DFT results

Calculations on an O atom (bonded to 4 In; 3.89 Å from the defect) at an O vacancy holding one H (charge -1; as H on metal; the missing O was bonded to 2 In and 1 Ga; nearest metals In at 1.9 Å, In at 2.0 Å, Ga at 2.8 Å, In at 3.4 Å and In at 3.4 Å) in amorphous In-Ga oxide (In:Ga = 2:1) with r²SCAN (remark: not checked against measurements; a learned potential made the glass; it may ionize in a larger cell; metals trap two of the electrons, and in HSE06 such forms are almost never as stable as charge +1; includes a lasting rearrangement of the glass; without the cell's charged background, about 0.2 eV higher per unit of positive charge; with the core hole its sign may differ) yield a ΔE$_B$(O 1s, initial state) with respect to the pristine-film O average of -0.47 eV and an initial-state contribution to the O 1s binding energy shift, referenced to the same atom with no defect present of -0.49 eV.